HSE06+D3(BJ) run on tetradymite-type Sb2SeTe2 (R-3m), Hf substituting for Sb, 1 in 14 finished: computed gap between filled and empty levels = 0.000 eV
GGA-PBEsol run on KH2CoPO5 (Pmn21), neutral potassium-site vacancy, 40-atom cell finished: computed gap between filled and empty levels = 0.000 eV
r²SCAN run on Sn2Si5CGe6 (P1) finished: computed gap between filled and empty levels = 0.000 eV
GGA-PBEsol run on InAl3PAs3 (P3m1), neutral arsenic-site vacancy (site 1 of 6), 48-atom cell finished: computed gap between filled and empty levels = 0.000 eV